Simulation summary

formula  system  theory  remark  smallest eigenvalue of the on-site force-constant matrix of Na [eV/Å²]  intermediate principal value of the onsite force-constant tensor Φ$_{ii}$ of the sodium atom [eV/Å²]  on-site IFC of Na (stiffest axis) [eV/Å²]
wurtzite GaN  substitutional Na on the Ga site (NaGa), charge state +1, 3 unpaired electrons  r2SCAN  sensitive to a small gap between the defect's levels  5.0  6.5  6.6